Calculated properties

α-quartz SiO2(10-10) with 7.6 vicinal silanols per nm², etch step (*O)Si(OH)3 + H2O(g) → *OH + Si(OH)4(g) (H2O breaking the last Si-O back bond, with a neighbouring group of the surface as the proton's relay; once the site has reacted with 2 H2O), 1.31 nm² cell by transition-state theory on HSE06-D3(BJ)//r²SCAN+rVV10 (remark: r2SCAN+rVV10 missed its lab check on barriers) -> log10 reaction rate (s⁻¹ per free site, from gas, 1 Torr, 250 °C) -11.0, log10 reaction rate (s⁻¹ per free site, from gas, 1 Torr, 600 °C) -6.1, log₁₀ of the surface reaction rate constant k (s⁻¹) from the adsorbed state at 25 °C -20.6, log₁₀ of the surface reaction rate constant k (s⁻¹) from the adsorbed state at 250 °C -6.4, log₁₀ of the surface reaction rate constant k (s⁻¹) from the adsorbed state at 600 °C 1.1
β-Si₃N₄(0001) terminated with 6.0 NH₂ and 6.0 NH groups per nm², reaction N-Si(SiCl3)Cl2* + NH2 → N-Si(SiCl3)Cl(NH2)* + Cl (ligand's substitution by a radical; following N-H* + Si2Cl6 → N-Si(SiCl3)Cl2* + HCl; the grafted Si is bonded to one NH of the surface; SiCl3 = trichlorosilyl), 1.50 nm² surface cell by transition-state theory on RPBE//r²SCAN+rVV10 (remark: not checked against measurements; a barrierless path may exist) -> log10 reaction rate (s⁻¹ per free site, from the gas, 1 Torr, 100 °C) -7.7, log10 reaction rate (s⁻¹ per free site, from the gas, 1 Torr, 200 °C) -5.6, log10 reaction rate (s⁻¹ per free site, from the gas, 1 Torr, 300 °C) -4.3, log10 reaction rate (s⁻¹ per free site, from the gas, 1 Torr, 400 °C) -3.3